amorphous Si₃N₄ with NH₂ and NH site densities of 4.3 and 4.3 nm⁻², respectively, vs. amorphous SiO₂ with an OH site density of 4.1 nm⁻², initial uptake of HfCl4 after the inhibitor acetylacetone (enol) (100 Pa; a layer with a one-molecule gap in each cell wherever it stays), precursor partial pressure 10 Pa; transition-state theory on optB88-vdW//r2SCAN+rVV10 (no better than guessing on published processes) (remark: r2SCAN+rVV10 missed its lab check on sticking probabilities; first steps on ideal surfaces, not a film's selectivity; one patch of a glass that a learned potential made; the slab has a lower form; this approach missed its lab check on selectivity; uptake on Si3N4 may be too high); log10 of the Si₃N₄/SiO₂ uptake rate ratio at 350 °C: -6.5